[r²SCAN] low-density a-InGaZnO4 (ρ = 5.53 g/cm³), O atom (bonded to 1 In, 1 Ga and 2 Zn; 3.42 Å from the defect) at an O vacancy (charge +2; the missing O was bonded to 2 Ga and 1 Zn; nearest metals Ga at 1.8 Å, Zn at 2.0 Å, Ga at 2.1 Å, Ga at 3.3 Å and Ga at 3.7 Å) (remark: not checked against measurements; a learned potential made the glass; without the cell's charged background, about 0.2 eV higher per unit of positive charge; with the core hole its sign may differ): initial-state O 1s core-level binding energy shift relative to the O average in the defect-free film = 0.17 eV, initial-state O 1s core-level shift (CLS) from the same atom's binding energy in the pristine structure = 0.19 eV